Calculated properties

- CoSrSi [P4/nmm, no. 129]: DFT (PBEsol) shear modulus 31 GPa, Young's modulus 73 GPa
- Hf2Pd4Pt9 [I4/m]: r2SCAN meta-GGA shear modulus 76 GPa, Young's modulus 206 GPa